DFT results

- amorphous phase of In-Ga-Zn-O with 1:1:2 cation stoichiometry, O atom (bonded to 2 Ga and 1 Zn; 3.18 Å from the defect) at an O vacancy holding one H (charge +1; as H on metal; the missing O was bonded to 2 Ga and 1 Zn; nearest metals Ga at 1.7 Å, Zn at 2.1 Å, Ga at 2.4 Å, Zn at 3.5 Å and Zn at 3.6 Å): r2SCAN meta-GGA (remark: such values missed their lab check; a learned potential made the glass) oxygen-17 quadrupolar coupling C_Q 5.44 MHz, electric field gradient asymmetry parameter 0.54
- amorphous phase of In-Ga-Zn-O with 1:3:2 cation stoichiometry, O atom (bonded to 2 Ga and 1 Zn; 3.82 Å from the defect) at an O vacancy (charge 0; the missing O was bonded to 1 In, 2 Ga and 1 Zn; nearest metals In at 1.6 Å, Ga at 2.0 Å, Zn at 2.1 Å, Ga at 2.2 Å and Zn at 3.6 Å): LAK on r2SCAN geometries (remark: such values missed their lab check; a learned potential made the glass) oxygen-17 quadrupolar coupling C_Q 5.71 MHz